formula, space group, system, method, remark, result
MgVI4, R-3m, -, SCAN+rVV10, -, net spin moment 0.50 μB/atom
ordered Mg0.5Cd0.25Zn0.25S, R3m, -, TASK, -, theoretical Eg 2.31 eV
InHF2, C2/m, -, N12, -, mean electronic dielectric constant ε∞ 2.661; n∞ (orientational average) 1.631
In2S2Te, Immm, -, revTPSS, -, theoretical Eg 0.00 eV
iron monoaluminide (FeAl), Imma, "(001) biaxial strain, ε = +2%", r²SCAN, -, lowest optical phonon frequency at Γ (imaginary shown as negative) 101.0 1/cm
BaAuIn5, P4/mmm, -, WC, -, mean atomic volume 27.0 Å3/atom
SrIn5, P6/mmm, -, DFT-LDA, -, heat of formation -0.31 eV per atom
CsRb2YI6, R3, -, GGA-PBEsol, -, lowest optical phonon frequency at Γ (imaginary shown as negative) 23.49 1/cm; mean electronic dielectric constant ε∞ 3.102; n∞ (orientational average) 1.761; birefringence (ne − no) -0.001
Y4AsS3, I4/mmm, -, PET-MAD-S 1.6 (machine-learned potential), -, mean atomic volume 22.0 Å3/atom
NaFeSe2, I-4m2, -, HSE, not the ground state; doubtful, mean atomic volume 23.4 Å3/atom
Cu2CdGeSe2S2, P1, -, PET-OMat-S (machine-learned potential), -, heat of formation -0.36 eV per atom
CuPd2In3, P-3m1, -, HSE12s, -, mean atomic volume 17.3 Å3/atom
RaCd2As2, P-3m1, -, HISS, -, theoretical Eg 0.94 eV
ordered HfS0.6SeTe0.4, P3m1, "(0001) biaxial strain, ε = +1.5%", r²SCAN+D3(BJ), -, lowest optical phonon frequency at Γ (imaginary shown as negative) 11.68 1/cm
Ca2PoTe, P4/mmm, -, HSE, doubtful: it includes the strain energy of another functional's geometry, energy relative to the composition-weighted average of CaPo and CaTe in their Fm-3m forms 5.525 meV per atom
MoAs, P63/mmc, -, r²SCAN-L, -, mean atomic volume 16.4 Å3/atom